First-principles data

HSE06-D3(BJ)//r2SCAN+rVV10 gives the reaction Ge-H* + GaMe3 → Ge-Me* + GaHMe2 (ligand's swap with surface hydrogen) on H-terminated Ge(100)-(2×1) with one H per dimer atom (A = 1.28 nm² per surface cell) (remark: not checked against measurements) an adsorption energy prior to reaction, negative for binding of -0.64 eV, a reaction energy from separated reactants to separated products of -0.01 eV, a reaction energy ΔE, separated reactants → adsorbed products (before desorption) of -0.62 eV and a desorption energy of the volatile product of 0.61 eV.
PBE0-D3(BJ) on r2SCAN+rVV10 geometries predicts that the reaction Hf-O + NH3 → Hf-NH2 + H-O of one molecule with one Hf-O bond in amorphous-phase Hf2Si2O5N2 (for one 2.24 Å bond chosen for a low-energy transition state, attacked Hf bonded to 6 O, leaving O bonded to 1 Si and 2 Hf at 98° and 142° to that bond) (remark: barely checked against measurements; a learned potential made the glass; other bonds change too; probably about 0.2 eV too low, to judge by coupled cluster on molecules; the search is unsure in glasses with a metal; includes a lasting rearrangement of the glass) has a relative TS energy ΔE_TS (w.r.t. the gas-phase reactant and guest-free glass) of -0.31 eV.